1. F on O's site in amorphous In-Zn oxide (In:Zn = 1:1), at an O site originally bonded to In at 2.10 Å, In at 2.14 Å, In at 2.17 Å, In at 2.18 Å: HSE06 (relaxed in HSE06) (remark: a learned potential made the glass; not checked against measurements; one site in one model) energy change on filling the oxygen vacancy from ½F2 (charge 0 before and +1 after, Fermi level at the conduction band edge, negative if favourable) -4.28 eV, energy change on filling the oxygen vacancy from ½F2 (charge +2 before and +1 after, Fermi level at the conduction band edge, negative if favourable) -3.75 eV